Computed values

Sc2ZrMg in Pmmm; HSE06 (remark: doubtful: it includes the strain energy of another functional's geometry); formation energy 0.06 eV/atom
Li2GeSSe2 in Imm2, #44; HSE06; formation energy -0.88 eV/atom
YZrInAl in P4mm; HSE06; formation energy -0.38 eV/atom
SrRuNi in Imma, #74; r2SCAN; formation energy 0.19 eV/atom
BaAu2In in R-3m; HSE06; formation energy -0.58 eV/atom
Na3ClBr2 in P-3m1, #164; MS2 (remark: doubtful: it includes the strain energy of another functional's geometry); formation energy -1.80 eV/atom
LiRu2B2 in P4/mbm; MACE-MPA-0 (machine-learned potential); formation energy -0.36 eV/atom
In6PAs4Sb in Pmm2, #25; PET-OMAD-S (machine-learned potential); formation energy -0.17 eV/atom
ordered ZnS0.5Se0.5 in Pmc21, #26; PET-OMat-S+D3(BJ) (machine-learned potential); formation energy -0.76 eV/atom
BeZn4Se4Te in Imm2, #44; r2SCAN; formation energy -0.77 eV/atom
La3P2S in Immm, #71; PBEsol; formation energy -1.85 eV/atom
Ag2CdGeS2Se2 in Fmm2, #42; PET-OMat-S (machine-learned potential); formation energy -0.32 eV/atom